## Ni2PdPt [Cmmm]
r2SCAN results
palladium electric field gradient (V_zz): 0.92 ×10²¹ V/m²

## MoPd5Pt2 [Pbam]
r2SCAN results
platinum electric field gradient (V_zz): -9.13 ×10²¹ V/m²
EFG asymmetry parameter η at the Pt site: 0.11

## NiRu2Pt8 [C2/m]
r2SCAN results
ruthenium electric field gradient (V_zz): -0.39 ×10²¹ V/m²

## Au2BiSb [Pmmn]
r2SCAN+rVV10 results
gold electric field gradient (V_zz): -9.28 ×10²¹ V/m²
EFG asymmetry parameter η at the Au site: 0.26
magnitude of e²qQ/h at the Au site: 123 MHz
max. NQR freq. (Au): 62.0 MHz

## RuPdPt2 [P4/mmm]
r2SCAN results
platinum electric field gradient (V_zz): 0.29 ×10²¹ V/m²
EFG asymmetry parameter η at the Pt site: 0.00

## Y2Ir3Al [R-3m]
r2SCAN results
iridium electric field gradient (V_zz): -29.9 ×10²¹ V/m²
EFG asymmetry parameter η at the Ir site: 0.98
magnitude of e²qQ/h at the Ir site: 589 MHz
max. NQR freq. (Ir): 338 MHz

## TiFeNiIr [Pmmm]
r2SCAN results
iridium electric field gradient (V_zz): -13.3 ×10²¹ V/m²
EFG asymmetry parameter η at the Ir site: 0.13

## CuAu6Zn8 [R-3]
r2SCAN results
gold electric field gradient (V_zz): -5.59 ×10²¹ V/m²
EFG asymmetry parameter η at the Au site: 0.46

## Pt3ZnB [R-3m]
r2SCAN results
platinum electric field gradient (V_zz): -14.5 ×10²¹ V/m²
EFG asymmetry parameter η at the Pt site: 0.36

## C11H14AuCl4NOS [P-1]
r2SCAN+rVV10 results
gold electric field gradient (V_zz): 1.98 ×10²¹ V/m²
EFG asymmetry parameter η at the Au site: 0.94

## HgAs2O6 [P-31m]
r2SCAN results
mercury electric field gradient (V_zz): -10.2 ×10²¹ V/m²
EFG asymmetry parameter η at the Hg site: 0.00
magnitude of e²qQ/h at the Hg site: 95.9 MHz
max. NQR freq. (Hg): 47.9 MHz

## Y2Ir2Al [C2/c]
r2SCAN results
iridium electric field gradient (V_zz): -36.6 ×10²¹ V/m²
EFG asymmetry parameter η at the Ir site: 0.73
magnitude of e²qQ/h at the Ir site: 721 MHz
max. NQR freq. (Ir): 391 MHz

## BaAu2Br8 [I422]
r2SCAN+rVV10 results
gold electric field gradient (V_zz): -0.98 ×10²¹ V/m²
EFG asymmetry parameter η at the Au site: 0.82

## LaScPt2Ga2 [P-3m1]
r2SCAN results
platinum electric field gradient (V_zz): 36.4 ×10²¹ V/m²
EFG asymmetry parameter η at the Pt site: 0.00

## Li4PtIrO6 [C2]
r2SCAN results
iridium electric field gradient (V_zz): -31.6 ×10²¹ V/m²
EFG asymmetry parameter η at the Ir site: 0.01
magnitude of e²qQ/h at the Ir site: 623 MHz
max. NQR freq. (Ir): 312 MHz

## TaIrTe4 (tantalum iridium tetratelluride) [Cm]
r2SCAN+rVV10 results
iridium electric field gradient (V_zz): 13.4 ×10²¹ V/m²
EFG asymmetry parameter η at the Ir site: 0.27
magnitude of e²qQ/h at the Ir site: 265 MHz
max. NQR freq. (Ir): 134 MHz

## Au2Zn3 [Cmcm]
r2SCAN results
gold electric field gradient (V_zz): -12.1 ×10²¹ V/m²
EFG asymmetry parameter η at the Au site: 0.20
magnitude of e²qQ/h at the Au site: 160 MHz
max. NQR freq. (Au): 80.3 MHz

## YPtAg [P-1]
r2SCAN results
platinum electric field gradient (V_zz): 27.5 ×10²¹ V/m²
EFG asymmetry parameter η at the Pt site: 0.68

## Ti5Fe4Au [P4/mmm]
r2SCAN results
gold electric field gradient (V_zz): -13.9 ×10²¹ V/m²
EFG asymmetry parameter η at the Au site: 0.00
magnitude of e²qQ/h at the Au site: 184 MHz
max. NQR freq. (Au): 92.0 MHz

## Ag4AuIn [Cmmm]
r2SCAN results
gold electric field gradient (V_zz): -7.91 ×10²¹ V/m²
EFG asymmetry parameter η at the Au site: 0.06
magnitude of e²qQ/h at the Au site: 105 MHz
max. NQR freq. (Au): 52.4 MHz

## Hf2MnCoIr2Al2 [P-4m2]
r2SCAN results
cobalt electric field gradient (V_zz): 0.20 ×10²¹ V/m²
magnitude of e²qQ/h at the Co site: 2.07 MHz
max. NQR freq. (Co): 0.444 MHz

## SrIrSi2 [Cmcm]
r2SCAN results
iridium electric field gradient (V_zz): 12.7 ×10²¹ V/m²
EFG asymmetry parameter η at the Ir site: 0.81

## TlAg2IrCl6 [R-3]
r2SCAN+rVV10 results
iridium electric field gradient (V_zz): 0.021 ×10²¹ V/m²
EFG asymmetry parameter η at the Ir site: 0.00

## SrPt3ZnB [P6/mmm]
r2SCAN results
boron electric field gradient (V_zz): -0.03 ×10²¹ V/m²

## HgNO2 (mercury(I) nitrite) [P2_1/c]
r2SCAN+rVV10 results
mercury electric field gradient (V_zz): -48.8 ×10²¹ V/m²
EFG asymmetry parameter η at the Hg site: 0.13
magnitude of e²qQ/h at the Hg site: 456 MHz
max. NQR freq. (Hg): 229 MHz

## MnPd6Au2 [P-1]
r2SCAN results
gold electric field gradient (V_zz): 4.92 ×10²¹ V/m²
EFG asymmetry parameter η at the Au site: 0.38

## Au2SiBi [R-3m]
r2SCAN results
gold electric field gradient (V_zz): 3.24 ×10²¹ V/m²
EFG asymmetry parameter η at the Au site: 0.00
magnitude of e²qQ/h at the Au site: 42.9 MHz
max. NQR freq. (Au): 21.5 MHz

## TaMnCoIr [Pmmm]
r2SCAN results
iridium electric field gradient (V_zz): 16.1 ×10²¹ V/m²
EFG asymmetry parameter η at the Ir site: 0.18
magnitude of e²qQ/h at the Ir site: 318 MHz
max. NQR freq. (Ir): 160 MHz

## FeAuO3 [C2/m]
r2SCAN+U results
gold electric field gradient (V_zz): -5.85 ×10²¹ V/m²
EFG asymmetry parameter η at the Au site: 0.60
magnitude of e²qQ/h at the Au site: 77.4 MHz
max. NQR freq. (Au): 40.9 MHz

## VAuGa [P4/nmm]
r2SCAN results
gold electric field gradient (V_zz): -11.2 ×10²¹ V/m²
EFG asymmetry parameter η at the Au site: 0.00

## MgAu2Zn5 [Immm]
r2SCAN results
gold electric field gradient (V_zz): 10.0 ×10²¹ V/m²
EFG asymmetry parameter η at the Au site: 0.37

## Ca3Au [P2_1/m]
r2SCAN results
gold electric field gradient (V_zz): -10.2 ×10²¹ V/m²
EFG asymmetry parameter η at the Au site: 0.81
magnitude of e²qQ/h at the Au site: 135 MHz
max. NQR freq. (Au): 74.7 MHz